Computed values

With r2SCAN meta-GGA, we obtain for MoN (P63/mmc) (+1% uniaxial strain along [0001]) a strain averaged over the two transverse directions of -0.255 %.